Calculated properties

When the niobium tungsten sulfide NbWS<sub>4</sub> (R3m) is calculated with HISS, the average DOS within approximately ±0.4 eV of the Fermi level is 0.304 states/eV per atom.

We ran N12 on neutral H<sub>i</sub> in manganese platinum antimonide MnPt<sub>3</sub>Sb<sub>8</sub> (R-3) (calculated in a cell of 24 atoms) (remark: not the ground state) and found that its average DOS within approximately ±0.4 eV of the Fermi level is 0.422 states/eV per atom, its spin polarization ratio near the Fermi energy is -33.54 %, its total magnetic moment per cell is 3.92 μB and its largest on-site spin moment is 2.432 μB.

We ran r²SCAN+D3(BJ) on neutral V<sub>S</sub> (site 3 of 10) in niobium tungsten sulfide NbW<sub>4</sub>S<sub>10</sub> (Cm) (calculated in a cell of 30 atoms) and found that its average DOS within approximately ±0.4 eV of the Fermi level is 0.248 states/eV per atom.

We ran optB88-vdW on Rh<sub>Ta</sub> in tantalum boride TaB<sub>2</sub> (P-3m1) (1 out of 18) and found that its average DOS within approximately ±0.4 eV of the Fermi level is 0.272 states/eV per atom.

When neutral V<sub>W</sub> (site 2 of 2) in TaNbW<sub>2</sub>Co<sub>12</sub> intermetallic (Pmm2) (calculated in a cell of 32 atoms) is calculated with TM, the average DOS within approximately ±0.4 eV of the Fermi level is 0.936 states/eV per atom, the spin polarization ratio near the Fermi energy is -34.24 %, the total magnetic moment per cell is 16.8 μB and the largest on-site spin moment is 1.219 μB.

When a neutral Ta interstitial in TaMo3S7Te (P3m1) (36-atom cell) is calculated with r²SCAN+SOC, the average DOS within approximately ±0.4 eV of the Fermi level is 0.216 states/eV per atom.

We ran hybrid DFT (HSE06) on neutral Sn<sub>Au</sub> (site 2 of 3) in Y<sub>6</sub>Au<sub>5</sub>Sn intermetallic (Cmmm) (calculated in a cell of 36 atoms) and found that its average DOS within approximately ±0.4 eV of the Fermi level is 0.497 states/eV per atom.

When LaRh<sub>3</sub>Ga<sub>2</sub> intermetallic (P6/mmm) is calculated with r²SCAN+SOC, the average DOS within approximately ±0.4 eV of the Fermi level is 0.484 states/eV per atom.